When Sr on Hf's site next to Sr on Hf's site in HfO2 (Pca21) (charge 0, spin 1, about C1 symmetry, nucleus: Sr with 8 O at 2.32 to 3.02 Å, part of the defect, 2.32 Å from the atom with the most spin) is calculated with r²SCAN on HSE06 geometries (remark: the electron may be partly the host's own; the isotropic part lacks core polarization), the isotropic ⁸⁷Sr hyperfine coupling a is -14.4 MHz and the axial ⁸⁷Sr hyperfine coupling b (A∥ = a + 2b) is -3.46 MHz. When Sr replacing Hf next to W replacing Hf in HfZrO4 (Pc, monoclinic) (polar orthorhombic phase, Hf and Zr in alternate (001) planes, charge +1, spin 1/2, about C1 symmetry, nucleus: Sr with 8 O at 2.31 to 3.04 Å, part of the defect, 2.32 Å from the atom with the most spin) is calculated with DD-PBE0 on HSE06 geometries (remark: this charge is never the stable one; the isotropic part lacks core polarization), the isotropic ⁸⁷Sr hyperfine coupling a is -18.9 MHz and the axial ⁸⁷Sr hyperfine coupling b (A∥ = a + 2b) is -6.90 MHz. We ran DD-PBE0 on HSE06 geometries on Sr replacing Zr next to the O vacancy in monoclinic ZrO2 (charge +1, spin 1/2, on the O site with 3 Zr at a mean 2.09 Å, about C1 symmetry, nucleus: Sr with 7 O at 2.29 to 3.01 Å, part of the defect, 4.24 Å from the atom with the most spin) (remark: this charge is never the stable one; the isotropic part lacks core polarization) and found that its isotropic ⁸⁷Sr hyperfine coupling a is -3.38 MHz and its axial ⁸⁷Sr hyperfine coupling b (A∥ = a + 2b) is -1.71 MHz.